Simulation summary

With AM05, we obtain for Cl<sub>5</sub>Cs<sub>2</sub>In (I4mm, #107) an enthalpy of formation of -1.6 eV/atom.
With vdW-DF3-opt2, we obtain for ordered Zr<sub>2</sub>As<sub>0.75</sub>P<sub>0.25</sub> (I4mm, #107) (remark: doubtful: it includes the strain energy of another functional's geometry) an enthalpy of formation of -0.9 eV/atom.
Calculations on AgBr<sub>5</sub>ISr (P1, #1) with SOGGA yield an enthalpy of formation of -1.0 eV/atom.
Calculations on C<sub>4</sub>Ge<sub>2</sub>HfSi<sub>5</sub> (P3m1, #156) with MS1 yield an enthalpy of formation of 0.2 eV/atom.